Computed values

## Mg$_3$CdRh$_4$Ge$_2$ [#8]
PET-OMat-S (machine-learned potential) results
volume per atom: 17.6 Å³ per atom

## Zr$_4$CdGa [#97], uniaxially strained by -1% along [110]
HSEsol+SOC results
volume per atom: 20.8 Å³ per atom